DFT results

monoclinic ZrO2 (space group P21/c), Ca on Zr's site next to Nb on Zr's site, charge -1
functional: r2SCAN
remark: such values missed their lab check
initial-state O 1s binding-energy shift from the perfect crystal (one atom 0.6 Å from the defect's centre): 0.11 eV
initial-state O 1s binding-energy shift from the perfect crystal (one atom 2.4 Å from the defect's centre, the lower in value of 2 sorts there): -0.60 eV
initial-state O 1s binding-energy shift from the perfect crystal (one atom 2.4 Å from the defect's centre, the higher in value of 2 sorts there): 0.12 eV
initial-state O 1s binding-energy shift from the perfect crystal (one atom 2.6 Å from the defect's centre): -0.65 eV
initial-state O 1s binding-energy shift from the perfect crystal (one atom 2.9 Å from the defect's centre, the lower in value of 2 sorts there): -0.07 eV
initial-state O 1s binding-energy shift from the perfect crystal (one atom 2.9 Å from the defect's centre, the higher in value of 2 sorts there): 0.43 eV

amorphous ternary oxide containing indium and zinc in a mole ratio of 1 to 3, Zn atom (bonded to 4 O; 3.54 Å from the defect) at interstitial H (charge -1; as H on metal; nearest metals Zn at 1.6 Å, In at 1.9 Å, Zn at 2.4 Å, Zn at 3.1 Å and Zn at 3.4 Å)
functional: LAK on r2SCAN geometries
remark: such values missed their lab check; a learned potential made the glass; usually not the lowest form at this charge
quadrupole coupling C_Q of ⁶⁷Zn: 28.0 MHz

ZB GaAs, vacancy-gallium pair (V_As–Ga_As), defect charge 0, electron spin 1/2, point symmetry ~C1
functional: HSE06
net spin on all the As atoms: 0.34 electrons
net spin on all the Ga atoms: 0.66 electrons

cubic AlSb (space group #216), Ge_Al substitutional defect at a 90° Shockley partial with Sb core, Burgers vector 1/6⟨112⟩, line along ⟨110⟩, glide plane (111), core structure: glide set, with the double-period reconstruction, one defect per 17.5 Å of line
functional: r2SCAN
remark: this method missed its lab check in Si; includes the potential of a charged line, which depends on the cell
binding energy to the dislocation (positive if they attract, Fermi level at mid-gap, charge -2 at the core and +1 in the bulk): 0.95 eV
binding energy to the dislocation (positive if they attract, charge +1): -0.03 eV
binding energy to the dislocation (positive if they attract, charge -1): 1.52 eV